First-principles data

compound; case; functional; remark; result
bare Cu(110); "reaction [C6H6N]* + MoCl5 → Cl* + [C6H6N]MoCl4* at a full inhibitor layer of aniline (bound by aniline → C6H6N* + ½ H2; 3.7 per nm²), 1.08 nm² cell"; rev-vdW-DF2//r2SCAN+rVV10; not checked against measurements; reaction energy (from the separated reactants to the adsorbed products) -0.93 eV
clean Ru(0001); "reaction C9H22NO3Si* → C9H21NO3Si + H* at a full inhibitor layer of (3-aminopropyl)triethoxysilane (bound by APTES → SiC9H22NO3* + ½ H2; 1.3 per nm²), 1.57 nm² of surface per supercell"; r2SCAN+rVV10; -; "C-H distance at the transition state (a bond that the reaction breaks) 1.54 Å; N-Ru distance at the transition state (a bond that the reaction breaks) 2.18 Å; C-Ru distance at the transition state (a bond that the reaction breaks) 2.15 Å; O-Ru distance at the transition state (a bond that the reaction breaks, shorter of two) 2.30 Å; O-Ru distance at the transition state (a bond that the reaction breaks, longer of two) 2.33 Å; lower bound on the transition state's imaginary frequency 945 cm-1"
methylated amorphous SiO2 (a model of SiOCH), with 2.8 Si-CH3 and 1.4 OH per nm²; reaction O-H* + Mn(iPr-amd)2 → O-Mn(iPr-amd)* + HiPr-amd (Mn(iPr-amd)2 = bis(N,N'-diisopropylacetamidinato)manganese), 1.45 nm² cell; rev-vdW-DF2//r2SCAN+rVV10; "not checked against measurements; one patch of a glass that a learned potential made; the slab may have a lower form"; "reaction energy (from the separated reactants to the adsorbed products) -1.80 eV; reaction energy (from the separated reactants to the separated products) -0.33 eV; desorption energy of the gaseous product 1.47 eV"
bare TiN(100) slab; "reaction MoCl5 → MoCl4* + Cl* at a full inhibitor layer of isopropanol (bound by iPrOH → C3H7O* + ½ H2; 5.0 per nm²), 1.78 nm² slab cell, gas phase at 10 Pa"; transition-state theory on optB88-vdW//r2SCAN+rVV10; "not checked against measurements; a product has no bond to the surface, and might desorb; each molecule is taken to wait as the bound ion; from a constrained structure, not a true saddle; with estimated vibrations"; log10 of the reverse rate constant in s⁻¹ (400 °C) 8.9